Calculated properties

monoclinic hafnia, Te_O, on the O site with 4 Hf neighbours at a mean 2.20 Å, net spin 1 μB at charge +5 and 0 μB at charge +4, in a metastable form at charge +4 | DD-r²SCAN (remark: it has rearranged away from the named sites; one charge is never the lowest (negative U); an unsure charge correction; the host also self-traps holes; such values missed their lab check) | full width at half maximum of the emission band at 0 K for hole capture at charge +4 0.45 eV
monoclinic zirconium dioxide (P2_1/c, monoclinic), S_O, on the O site with 3 Zr neighbours at a mean 2.09 Å, net spin 1 μB at charge +1 and 0 μB at charge 0 | HSE06 (remark: it has rearranged away from the named sites; one charge is never the lowest (negative U); the host also self-traps holes; such values missed their lab check) | full width at half maximum of the emission band at 0 K for hole capture at charge 0 0.45 eV
β-silicon nitride, O_N, on the N site with 3 Si neighbours at a mean 1.73 Å, net spin 1 μB at charge 0 and 0 μB at charge -1 | HSE06 (remark: one charge is never the lowest (negative U); such values missed their lab check) | full width at half maximum of the emission band at 0 K for hole capture at charge -1 0.63 eV
diamond cubic silicon (Fd-3m, cubic), Al_Si-V_Si associate, net spin 1 μB at charge 0 and 2 μB at charge -1 | HISS (remark: the spin is unsure; such values missed their lab check) | full width at half maximum of the emission band at 0 K for electron capture at charge 0 0.11 eV | full width at half maximum of the emission band at 0 K for hole capture at charge -1 0.08 eV
β-gallium(III) oxide (C2/m, monoclinic), C_i, net spin 0 μB at charge +2 and 1 μB at charge +1 | DD-r²SCAN (remark: one charge is never the lowest (negative U); the host also self-traps holes; such values missed their lab check) | full width at half maximum of the emission band at 0 K for hole capture at charge +1 0.65 eV
4H-silicon carbide, F_C-V_Si associate, on the hexagonal site of Si and the quasi-cubic site of C, net spin 1 μB at charge +2 and 2 μB at charge +1 | HSE06 (remark: may be a broken-symmetry spin state; such values missed their lab check) | full width at half maximum of the emission band at 0 K for electron capture at charge +2 0.34 eV | full width at half maximum of the emission band at 0 K for hole capture at charge +1 0.34 eV
zinc-blende Si0.5Ge0.5, V_Si, an ordered alloy, net spin 2 μB at charge 0 and 3 μB at charge -1, in a metastable form at charge 0 | DD-r²SCAN (remark: the spin is unsure; such values missed their lab check) | full width at half maximum of the emission band at 0 K for electron capture at charge 0 0.09 eV | full width at half maximum of the emission band at 0 K for hole capture at charge -1 0.05 eV
hexagonal La2O3 (P-3m1), interstitial H, net spin 0 μB at charge +1 and 1 μB at charge 0 | DD-r²SCAN (remark: one charge is never the lowest (negative U); the host also self-traps holes; such values missed their lab check) | full width at half maximum of the emission band at 0 K for hole capture at charge 0 0.48 eV
alpha-quartz SiO2 (P3221), Au on Si's site, net spin 2 μB at charge +1 and 1 μB at charge 0 | HSE06 (remark: such values missed their lab check) | full width at half maximum of the emission band at 0 K for electron capture at charge +1 0.51 eV
CuAu-I ordered In0.5Ga0.5As, Ga_As, net spin 0 μB at charge 0 and 1 μB at charge -1 | HISS (remark: such values missed their lab check) | full width at half maximum of the emission band at 0 K for hole capture at charge -1 0.12 eV
diamond-cubic Ge (Fd-3m), Pt on Ge's site, net spin 0 μB at charge 0 and 1 μB at charge -1 | r2SCAN (remark: the spin is unsure; such values missed their lab check) | full width at half maximum of the emission band at 0 K for hole capture at charge -1 0.03 eV
IGZO (InGaZnO4) (P2/m, monoclinic), Mn_Ga, with its cations ordered, net spin 3 μB at charge +1 and 4 μB at charge 0 | HISS (remark: such values missed their lab check) | full width at half maximum of the emission band at 0 K for electron capture at charge +1 0.60 eV
wurtzite gallium nitride (P6_3mc, hexagonal), Ga_N, net spin 2 μB at charge +2 and 3 μB at charge +1 | HISS (remark: such values missed their lab check) | full width at half maximum of the emission band at 0 K for electron capture at charge +2 0.43 eV | full width at half maximum of the emission band at 0 K for hole capture at charge +1 0.38 eV
HfZrO4 (Pc), interstitial H, net spin 0 μB at charge +1 and 1 μB at charge 0 | HSE06 (remark: one charge is never the lowest (negative U); the host also self-traps holes; such values missed their lab check) | full width at half maximum of the emission band at 0 K for hole capture at charge 0 0.63 eV
Si2N2O (Cmc21), Zn on Si's site, net spin 3 μB at charge +1 and 2 μB at charge 0, in a metastable form at charge 0 | HISS (remark: the spin is unsure; such values missed their lab check) | full width at half maximum of the emission band at 0 K for electron capture at charge +1 0.67 eV